Simulation summary

According to r2SCAN, Mg6CoSn2 (space group No. 189) has a Vzz(Co) of 6.85 ×10²¹ V/m², a η of the EFG at Co of 0.00, a magnitude of e²qQ/h at the Co site of 69.5 MHz, a highest nuclear quadrupole resonance frequency of cobalt of 14.9 MHz, a Vzz(Sn) of 21.6 ×10²¹ V/m² and a η of the EFG at Sn of 0.00.
According to r2SCAN, CoPd2Pt5 (space group No. 139) has a Vzz(Co) of -1.97 ×10²¹ V/m², a η of the EFG at Co of 0.13, a magnitude of e²qQ/h at the Co site of 20.1 MHz and a highest nuclear quadrupole resonance frequency of cobalt of 4.29 MHz.